Task: estimate the PBEsol ΔSCF on r2SCAN+rVV10 geometries result for a surface Co atom (bonded to 9 Co, and to Ga of the adsorbate; 0.2 Å above the adsorbate-free surface's top heavy atom; one of 3 alike) beside intact adsorbed GaEt3 on bare Co(0001) (coverage 1.19 per nm²) (remark: its lab check passed, but had no case like this; at best metastable, as a reacted form is lower; about the mean of a spin-split line).
Answer: core-level Co 2p3/2 binding-energy shift (relative to the substrate's own line) -0.17 eV